DFT results

## Mo(110)-(2×1)-O (θ = 1/2, 3-fold hollow sites), N atom (in C8H21N2Si; bonded to H, C and Si) of reacted SiH2(NHtBu)2 (split into C8H21N2Si (on O) and H (on Mo)), adsorbed at an areal density of 0.55/nm²
r2SCAN ΔSCF on r2SCAN+rVV10 geometries results
remark: not checked against measurements; other products may be lower
core-level N 1s binding-energy shift (relative to N bonded to H, C and Si in gaseous SiH2(NHtBu)2, after adding the adsorbate-free surface's work function): 0.03 eV
initial-state part of the N 1s shift (relative to N bonded to H, C and Si in gaseous SiH2(NHtBu)2, after adding the adsorbate-free surface's work function): 1.60 eV
final-state (screening) part of the N 1s shift (relative to N bonded to H, C and Si in gaseous SiH2(NHtBu)2, after adding the adsorbate-free surface's work function): -1.57 eV